Simulation summary

[r2SCAN+rVV10] strontium lanthanum antimonide (SrLa5Sb6) (space group C2/m): nearest-neighbour bond length d(La–Sb) = 3.22 angstrom, nearest-neighbour bond length d(Sr–Sb) = 3.33 angstrom
[r2SCAN shifted to the HSE06 gap] SrZnAsH (space group P3m1): refractive index at 589 nm (E ⊥ c) = 3.41, RI at 589 nm (along c) = 2.97